crystal & symmetry & case & measured & functional & remark & result \\
\hline
AlAu₆ & R3̄ & - & - & DFT (r2SCAN) & doubtful & refractive index at 589 nm 1.239 \\
Ba3Sr3Pb2SbGe3 & C2 & +1% biaxial strain in the (010) plane & - & hybrid DFT (HSE06) & - & theoretical band gap 0.00 eV \\
CdLi₄N₂ & C2/m & ε_biax = +2.4% in the (0001) plane & - & DFT (PBEsol) & - & onset of strong absorption (10 per μm) 1.972 eV; reflectance at 589 nm 32.20 %; refractive index at 589 nm 3.470; refractive index at 193 nm 1.505; extinction coefficient at 193 nm 1.233 \\
C6H4N2O4 & P21/c & at 3 GPa & - & HISS & - & theoretical band gap 3.47 eV \\
α-Sn & Fd-3m & - & a = 6.47 Å (α), density 5.75 g/cm³ (gray tin) & DFT (r2SCAN) & - & lattice constant a 6.566 Å; density 5.570 g/cm³; mean distance to the nearest neighbour 2.843 Å; shortest distance from Sn to another atom 2.843 Å \\
AgCu₂Sb & P4/mmm & - & - & DFT (r2SCAN) & doubtful & mean Fermi velocity 9.970 10⁵ m/s \\
CoIn₂Ni₅ & I4/mmm & - & - & PBEsol+SOC & - & magnetic moment 0.32 μB per atom \\
Pb3ZnTe4 & P-43m & - & - & DFT (LDA) & - & formation energy -0.08 eV per atom \\
Pb₃SnTe₄ & C2/m & ε_biax = +0.5% in the (001) plane & - & GFN1-xTB (tight binding) & - & energy relative to the unstrained cell 0.611 meV/atom; mean in-plane stress, positive in tension 0.680 GPa \\
C₄N₄NbTa₆W & Fmm2 & +2% uniaxial deformation along [010], cell otherwise fixed & - & PET-OMat-S (machine-learned potential) & - & energy relative to the unstrained cell 7.887 meV/atom; uniaxial stress, positive in tension 11.10 GPa \\
AgAsI₆Li₂ & R3̄ & pressure: 6 GPa & - & hybrid DFT (HSE06) & - & theoretical band gap 2.53 eV \\
Zr3TiO8 & P-43m & +1.2% biaxial strain in the (001) plane & - & DFT (r2SCAN) & - & theoretical smallest direct gap 3.845 eV \\